Simulation summary

According to PBE+U, KMnV<sub>2</sub>O<sub>7</sub> in P2/c has a net magnetic moment μ of 0.36 μ_B/atom.